DFT results

compound & space group & system & theory & remark & mean electron effective mass [electron masses] & observed \\
\hline
rhombohedral AgO$_3$P & R-3 & using the AgVO$_3$ cell parameters & r2SCAN & - & 0.26 & - \\
rhombohedral lithium silver bismuth chloride (LiAg$_2$BiCl$_6$) & R3 & - & r2SCAN & - & 0.89 & - \\
rhombohedral CIN & R3m & at a pressure of 4 GPa & MN15-L & - & 0.58 & - \\
monoclinic titanium platinum selenide (TiPt$_2$Se$_6$) & C2/m & - & r2SCAN+D3(BJ) & - & 0.37 & - \\
LiAlSe2 & I-42d & -0.8% uniaxial strain along [100] & PBEsol & - & 0.39 & - \\
γ-O$_2$Se & - & - & r2SCAN+D3(BJ) & - & 0.88 & - \\
trigonal Mo$_2$Se$_4$Te$_2$W & P3m1 & +3.6% strain along [11-20], no Poisson relaxation & r2SCAN+D3(BJ) & - & 0.64 & - \\
rhombohedral AgFr$_3$PRb$_2$Sb & R3m & using the Fr$_3$K$_2$AgSbP cell parameters & PBEsol & - & 0.15 & - \\
Ca3SO6 & R-3 & - & LAK & - & 0.92 & - \\
CBr4N2S3 & Pna21 & - & LDA & - & 5.31 & - \\
BaAg2SiO3Se & Cmm2 & - & r2SCAN & - & 0.35 & - \\
BaHfSb2O8 & C2/m & -0.75% biaxial strain in the (001) plane & LMBJ & - & 0.69 & - \\
SnPtS4 & Imma & on the lattice of SnPtSe4 & SG4 & - & 0.56 & - \\
monoclinic BrCl$_6$Cs & C2/m & - & r2SCAN & doubtful & 0.66 & - \\
tetragonal gallium telluride (Ga$_2$Te$_5$) & I4/m & - & PBEsol & doubtful & 0.15 & - \\
ZrPt2Se6 & C2/m & - & r2SCAN+D3(BJ) & - & 0.62 & - \\
rhombohedral lutetium sulfide (Lu$_2$S$_3$) & R-3m & - & HSE06+D3 & - & 0.57 & - \\
monoclinic AuGaSTe & Cc & - & HSE06 & - & 0.34 & - \\
monoclinic Cu$_2$Ga$_2$S$_3$Te & C2 & - & HSE06 & - & 0.17 & - \\
K2TlPO4 & Imm2 & +1.5% biaxial strain in the (001) plane, other dimensions held & HSE06 & - & 0.93 & - \\
rhombohedral PSeYZn & R-3m & - & LDA & - & 0.16 & - \\
6H-CSi & P6$_3$mc & [11-20]–[1-100] shear strain: +3.6% & HSE06 & - & 0.47 & unstrained CSi (6H, P63mc): electron mass 0.69 m_e \\
orthorhombic barium titanium oxide (Ba$_3$Ti$_2$O$_7$) & Imm2 & -3% (010) biaxial strain & rSCAN & - & 0.64 & - \\
monoclinic Al$_4$O$_8$Si & C2/m & - & r2SCAN & - & 0.41 & - \\
triclinic C$_4$Cl$_4$S$_3$ & P-1 & at a pressure of 3 GPa & rVV10 & - & 1.38 & - \\
trigonal AsCd$_6$Cs$_3$P$_5$Rb$_3$ & P31m & - & MS0 & - & 0.06 & - \\
vacancy-ordered double perovskite Cs2SnCl6 & Fm-3m & - & PBEsol & - & 0.54 & - \\
tetragonal GeO$_4$Ti & I4$_1$/amd & - & PBEsol & doubtful & 2.58 & - \\
SrBaHf2O6 & P4/mmm & - & PBEsol & - & 0.46 & - \\
tetragonal perovskite O$_3$SrZr & - & - & TASK & - & 0.69 & - \\
In1 Li1 Na1 S4 Sb1 & P2/m & - & HSE06 & - & 0.43 & - \\
monoclinic C$_5$H$_8$O$_3$S$_2$ & P2$_1$/c & at a pressure of 2 GPa & rVV10 & - & 1.94 & - \\